DFT results

Within PBEsol, trigonal Sr₂CN₂H₂ [#164] is found to have an electron effective mass of 0.81 mₑ.
CaAu2GeS2Se2 [C2] (+1.2% biaxial strain in the (100) plane) was studied in rev-vdW-DF2, where its electron effective mass equals 0.33 mₑ.
Within HSE06, trigonal O₆PtSrTe [#149] is found to have an electron effective mass of 2.49 mₑ.
Within r2SCAN-L, monoclinic F₃Ga₂ [#12] is found to have an electron effective mass of 0.66 mₑ.
triclinic Ag₂BeSSiTe₃ [#1] was studied in HSE06 (remark: doubtful), where its electron effective mass equals 0.20 mₑ.
tetragonal O₃W [#113] (+1.5% biaxial strain in the (110) plane, other dimensions held) was studied in LAK (remark: doubtful), where its electron effective mass equals 0.41 mₑ. In experiments on unstrained O3W (P21/c), the electron mass is 0.9 m_e (298 K, approximate value).
Within WC, monoclinic MgO₄Sr [#5] (+1.5% biaxial strain in the (100) plane) is found to have an electron effective mass of 1.33 mₑ.
triclinic C₆H₈O₄ [#1] (at 4 GPa) was studied in r2SCAN+D3(BJ) (remark: doubtful: the cell's symmetry or starting geometry may have kept it from a lower structure), where its electron effective mass equals 2.35 mₑ.
Within PBEsol+D3(BJ), CH6BF4N3 [R3m] is found to have an electron effective mass of 2.28 mₑ.
monoclinic Ga₂S₃ [#8] (+1.6% uniaxial strain along [001], other dimensions held) was studied in PBEsol, where its electron effective mass equals 0.30 mₑ.
monoclinic As₂Sc₄Se₃ [#12] was studied in BEEF-vdW (remark: doubtful: the gap is so narrow that the bands may be inverted), where its electron effective mass equals 0.41 mₑ.
tetragonal CuGaO₃SSr₂ [#129] was studied in PBEsol, where its electron effective mass equals 0.26 mₑ.
trigonal Li₂Se₂Sr [#164] was studied in WC, where its electron effective mass equals 0.61 mₑ.
MgGeN2 [Cm] was studied in PBEsol+D3, where its electron effective mass equals 0.22 mₑ.
monoclinic C₆H₁₈SSi₂ [#15] (at 2 GPa) was studied in EV93, where its electron effective mass equals 0.61 mₑ.
cubic perovskite F₃MnTl (-1% uniaxial strain along [001]) was studied in PBEsol (remark: doubtful), where its electron effective mass equals 0.47 mₑ.
Within rMS-RPBEl, triclinic ordered CdPb₂Se₁.₅S₁.₅ [#1] (remark: doubtful) is found to have an electron effective mass of 0.23 mₑ.
Within PBEsol, tetragonal MgPb₄SSe₄ [#87] (-0.5% biaxial strain in the (001) plane) is found to have an electron effective mass of 0.19 mₑ.
Within r2SCAN+rVV10, rhombohedral Bi₂GeTe₄ [#166] (-3.6% uniaxial strain along [11-20], other dimensions held) is found to have an electron effective mass of 0.16 mₑ.
Within PBEsol, cubic Au₃NaTe₄Ti [#215] is found to have an electron effective mass of 0.28 mₑ.
Within PBEsol, triclinic ordered Hf₀.₂₅Zr₀.₇₅O₂ [#1] (-0.75% biaxial strain in the (001) plane) (remark: doubtful) is found to have an electron effective mass of 1.78 mₑ.
Within rVV10, monoclinic ordered GaTeCl₀.₅Br₀.₅ [#8] (on the lattice of Al2Te2ClBr) is found to have an electron effective mass of 0.29 mₑ.
triclinic CH₃N₃O₂Se [#2] was studied in TM (remark: doubtful), where its electron effective mass equals 3.36 mₑ.
Within HSE06+D3, rhombohedral CS₁₄ [#166] is found to have an electron effective mass of 0.67 mₑ.
Within HISS, triclinic C₃H₆N₈ [#2] is found to have an electron effective mass of 3.59 mₑ.
Within optB88-vdW, hexagonal Cl₂HgNO₃Tl [#194] is found to have an electron effective mass of 1.16 mₑ.
tetragonal GeLi₂RaSe₄ [#121] (-2.4% uniaxial strain along [100]) was studied in r2SCAN, where its electron effective mass equals 0.42 mₑ.
cubic Cl₃KMn (-3% biaxial strain in the (111) plane) was studied in r2SCAN+rVV10 (remark: doubtful), where its electron effective mass equals 5.25 mₑ.
monoclinic ordered Ta₁.₅Nb₀.₅O₅ [#8] (+0.8% biaxial strain in the (001) plane) was studied in vdW-DF-cx (remark: doubtful), where its electron effective mass equals 0.42 mₑ.
Within SCAN, Ge2SeTe [Pmn21] is found to have an electron effective mass of 0.32 mₑ.
cubic perovskite CaH₃Rb (+0.8% biaxial strain in the (001) plane) was studied in HSE03, where its electron effective mass equals 0.49 mₑ.
trigonal ordered In₀.₅Al₀.₅As [#156] was studied in WC, where its electron effective mass equals 0.04 mₑ.